Computed values

Formula  Symmetry  Case  Functional  Remark  Result
near-interface V_O, amorphous HfO₂ on 1L WS₂  -  5.1 Å from interface 2 on the amorphous HfO₂ side, site bound to 3 Hf, Fermi energy at the valence band edge of the WS₂ monolayer, chemical potential from molecular O₂  HSE06+D3(BJ)  one site in one model; the defect moves or rebonds away from this site; not converged with the cell's size; a lower structure may be missing; not checked against measurements  formation energy (q = +2) -0.71 eV
a free-standing (0001) film of 7 cation layers cut from wurtzite (P63mc) AlN  -  2×2 cell, with 3 × (OH⁻ added on the positive face and H⁺ added on the negative face), doped with 1 Y for Al per 33 Å² cell, dopants in the outermost cation layer at the polarization's positive face  PBEsol on r2SCAN+rVV10 geometries  not checked against measurements; includes a lasting rearrangement of the host; sensitive to the arrangement of H  change in the vacuum level difference across the slab relative to the undoped slab (positively polarised face minus negatively polarised face) -0.11 eV
gas-phase reaction SnH3Ph → SnH2 + C6H6  -  -  PBE0-D3(BJ)  not checked against measurements  entropy of reaction, ΔS_rxn (T = 298 K, P = 1 bar) 130 J/(mol K)
amorphous In-Ga oxide (In:Ga = 1:2)  -  O atom (bonded to 1 In and 2 Ga; 3.76 Å from the defect) at an O vacancy holding two H (charge +2; as one H on metal and a hydroxyl; the missing O was bonded to 2 In and 1 Ga; nearest metals Ga at 1.9 Å, In at 2.7 Å, Ga at 3.0 Å, Ga at 3.2 Å and In at 3.4 Å)  LAK on r2SCAN geometries  such values missed their lab check; a learned potential made the glass  C_Q (e²qQ/h) of ¹⁷O 5.37 MHz
monoclinic zirconia  -  Cl_O-Al_Zr associate, S = 1/2 center of charge +1 and roughly C1 symmetry, on the O site coordinated by 3 Zr at 2.09 Å on average  PBEsol on HSE06 geometries  this charge is never the stable one  total spin-up minus spin-down population of the Al atoms 0.00 electrons; total spin-up minus spin-down population of the Cl atoms 0.07 electrons; total spin-up minus spin-down population of the O atoms 0.96 electrons; total spin-up minus spin-down population of the Zr atoms -0.03 electrons
niobium disilicide  #180  Pt_Si, rich limits from the elemental reference phases or the onset of spontaneous vacancy formation, neglecting secondary compound phases  PBEsol on r2SCAN geometries  not checked against measurements  defect formation energy of dissolved Pt, Nb-rich chemical potentials, bulk Pt reference -0.02 eV; defect formation energy of dissolved Pt, Si-rich chemical potentials, bulk Pt reference 0.97 eV
amorphous In-Zn-O with In:Zn = 5:1  -  O atom (bonded to 3 In and 1 Zn; 3.21 Å from the defect) at an O vacancy (charge +2; the missing O was bonded to 3 In; nearest metals In at 2.3 Å, In at 2.5 Å, In at 2.8 Å, In at 3.2 Å and In at 3.2 Å)  r2SCAN meta-GGA  such values missed their lab check; a learned potential made the glass  C_Q (e²qQ/h) of ¹⁷O -3.08 MHz; asymmetry parameter η of the electric field gradient tensor 0.27
reaction Rh(EtCp)(chd)(g) + 2 chd(g) → Rh(s) + 3 C6H6(g) + 7/2 C2H2(g) + 4 H2(g)  -  chd: 1,3-cyclohexadiene  RPBE//rev-vdW-DF2  this method missed its lab check, putting depositions too far uphill  reaction energy (electronic) 6.90 eV; Gibbs free energy change at 200 °C for gaseous reactants and products each at 1 bar 0.64 eV; Gibbs free energy change at 300 °C for gaseous reactants and products each at 1 bar -0.42 eV; Gibbs free energy change at 400 °C for gaseous reactants and products each at 1 bar -1.50 eV